Simulation summary

monoclinic In5GaAsPSb4 in #8; SCAN (remark: doubtful: it includes the strain energy of another functional's geometry); formation energy referenced to the Cm phases of In5GaAs2Sb4 and In5GaP2Sb4: -0.230 meV atom⁻¹